the tetragonal Pb₄SnS₃Te₂ (010) surface (I4mm, tetragonal) (12.5 Å thin film) was studied in optB88-vdW (remark: doubtful: it includes the strain energy of another functional's geometry), where its surface energy equals 0.29 J/m².
Within MACE-MPA-0+D3(BJ) (machine-learned potential), the sphalerite-type cadmium selenide (110) surface (6.6 Å thin film) is found to have a surface energy of 0.46 J/m².